First-principles data

AuGaSSe [P-6m2] by optB88-vdW => electronic density of states near the Fermi level (within about 0.2 eV) 0.361 states/eV per atom
NbPtS₄ [P2/m] by PBE+D3(BJ) => electronic density of states near the Fermi level (within about 0.2 eV) 0.599 states/eV per atom
EuZn₂Ge₂ [I4/mmm], at 0.5 GPa by PBEsol (remark: doubtful) => electronic density of states near the Fermi level (within about 0.2 eV) 0.508 states/eV per atom, spin polarization ratio near the Fermi energy 26.69 %
Sc₆NiTe₂ [P-62m], ε_[11-20] = -1.6%, uniaxial by PBEsol => electronic density of states near the Fermi level (within about 0.2 eV) 1.213 states/eV per atom, elastic strain energy 0.654 meV atom⁻¹, uniaxial tensile stress (negative in compression) -1.140 GPa
TiMoC₂ [R-3m], [0001] axis strained by +2.4%, remaining dimensions unchanged by r²SCAN => electronic density of states near the Fermi level (within about 0.2 eV) 0.319 states/eV per atom, Fermi velocity averaged over the Fermi surface 5.251 10⁵ m/s, elastic strain energy 10.09 meV atom⁻¹, uniaxial tensile stress (negative in compression) 13.18 GPa
Ni₃Sn₄ [C2/m], ε_biax = -2% in the (100) plane by PBEsol => electronic density of states near the Fermi level (within about 0.2 eV) 0.380 states/eV per atom, elastic strain energy 8.874 meV atom⁻¹, avg. in-plane stress (+ = tension) -4.049 GPa
TaNBr [Cmmm], at 6 GPa by r²SCAN => electronic density of states near the Fermi level (within about 0.2 eV) 0.378 states/eV per atom
HfZrCN [R3m] by PBE => electronic density of states near the Fermi level (within about 0.2 eV) 0.243 states/eV per atom, Fermi velocity averaged over the Fermi surface 8.330 10⁵ m/s
D022 tantalum trialuminide by MS2 => electronic density of states near the Fermi level (within about 0.2 eV) 0.153 states/eV per atom, Fermi velocity averaged over the Fermi surface 3.537 10⁵ m/s
GaAl₃As₄ [P-3m1], ε_biax = -2.4% in the (11-20) plane by RPBE => electronic density of states near the Fermi level (within about 0.2 eV) 0.275 states/eV per atom
AgAl [Cmmm], at 10 GPa by r2SCAN+D3(BJ) => electronic density of states near the Fermi level (within about 0.2 eV) 0.231 states/eV per atom, Fermi velocity averaged over the Fermi surface 10.43 10⁵ m/s
AuCo₄In₃ [P-6m2], at 5 GPa by PBE => electronic density of states near the Fermi level (within about 0.2 eV) 0.971 states/eV per atom, spin polarization ratio near the Fermi energy -63.20 %, maximum site-projected spin moment 1.841 μB
HfNbGe₂Si₂ [C2] by PBE => electronic density of states near the Fermi level (within about 0.2 eV) 0.286 states/eV per atom
ZrPtSe4 [P2/m], at 1.5 GPa by GFN1-xTB (tight binding) (remark: doubtful: it relaxed to a cell whose proportions differ from the given one's by over 8%) => electronic density of states near the Fermi level (within about 0.2 eV) 0.171 states/eV per atom
ZnSnS₂ [P4/nmm], at 2 GPa by LDA => electronic density of states near the Fermi level (within about 0.2 eV) 0.219 states/eV per atom
hcp Pd [P63/mmc] by PBE => electronic density of states near the Fermi level (within about 0.2 eV) 2.403 states/eV per atom, Fermi velocity averaged over the Fermi surface 2.365 10⁵ m/s